Computed values

TlUBr6 in Cc | r2SCAN+rVV10 | NN U–Br separation 2.67 Å | NN Tl–Br separation 3.29 Å
Sr₂Ni in No. 12 | r2SCAN+rVV10 | Ni–Ni nearest-neighbor distance 2.32 Å | NN Sr–Ni separation 2.94 Å
Gd₄Hf₃O₁₂ in No. 2 | DFT-r2SCAN | NN Hf–O separation 2.05 Å | NN Gd–O separation 2.24 Å
titanium monophosphide (TiP) in No. 194 | DFT-r2SCAN | NN Ti–P separation 2.44 Å
Bi₂MoO₆ in No. 64 | DFT-r2SCAN | NN Mo–O separation 1.87 Å | NN Bi–O separation 2.23 Å
NiCo₅S₈ in No. 216 | DFT-r2SCAN | NN Ni–S separation 2.19 Å | NN Co–S separation 2.21 Å
BaSrPtAl in No. 160 | r2SCAN+rVV10 | NN Pt–Al separation 2.52 Å | NN Sr–Al separation 3.30 Å | NN Ba–Pt separation 3.43 Å
CdMn₂Br₆ in No. 162 | r2SCAN+U+rVV10 | NN Mn–Br separation 2.70 Å | NN Cd–Br separation 2.77 Å
Sr₃Ga₂ in No. 139 | r2SCAN+rVV10 | NN Sr–Ga separation 3.30 Å
MgZn7O8 in P3m1 | DFT-r2SCAN | NN Mg–O separation 1.96 Å | NN Zn–O separation 1.97 Å
Sr₇CaN₃ in No. 156 | r2SCAN+rVV10 | NN Ca–N separation 2.51 Å | NN Sr–N separation 2.59 Å
CaNi in No. 194 | r2SCAN+rVV10 | Ni–Ni nearest-neighbor distance 2.26 Å | NN Ca–Ni separation 2.95 Å
Zr2InN in P63/mmc | DFT-r2SCAN | NN Zr–N separation 2.27 Å | NN Zr–In separation 3.12 Å
BaSr₂Ni in No. 63 | r2SCAN+rVV10 | NN Ba–Ni separation 2.97 Å | NN Sr–Ni separation 3.18 Å
12R-lead(II) iodide in No. 166 | r2SCAN+rVV10 | NN Pb–I separation 3.24 Å
PdTe4 in Pmna | r2SCAN+rVV10 | NN Pd–Te separation 2.70 Å